Computed values

DFT-HSE06 gives Fe3 Re5 [Cmmm, No. 65] a theoretical band gap of 0.00 eV.
GLLB-SC predicts that ordered NaTaSe1.5S0.5 [P3m1, No. 156] (-1% equibiaxial strain in (0001)) (remark: doubtful) has a directional harmonic mean hole mass ⟨1/mh*⟩⁻¹ of 0.486 m0.
DFT-r2SCAN gives Ba1 Fe1 Mn1 P2 [I-4m2, No. 119] (remark: doubtful: this method may have relaxed the cell to another structure than the given one) a V/N of 20.3 Å^3/atom.
DFT-r2SCAN gives LaLiIn5 [P4/mmm] an elastic stiffness constant C33 of 89.40 GPa, an elastic stiffness constant C44 of 25.31 GPa, a polycrystalline Poisson's ratio ν (Hill average) of 0.259, a longitudinal wave speed cL in a polycrystal of 3.491 km s⁻¹, a vt (polycrystal) of 1.992 km s⁻¹ and a Debye temperature derived from elastic moduli of 224.0 K.
PBEsol+D3(BJ) predicts that Mg3 N3 P1 [P6_3/mmc, No. 194] (under 1.5 GPa) has a V/N of 12.5 Å^3/atom.
mBEEF gives C3 Hf1 Si1 Ti3 [R3m, No. 160] a density of states within about 0.2 eV of the Fermi energy of 0.276 states/eV per atom.
PET-OMat-S (machine-learned potential) gives Fe1 Ir1 Nb1 Ni1 [Pmmm, No. 47] an E_form of -0.31 eV atom⁻¹.
r2SCAN+rVV10 predicts that H2 Mn2 O3 [P-3m1, No. 164] (remark: not the ground state) has an electron band mass of 0.35 m0.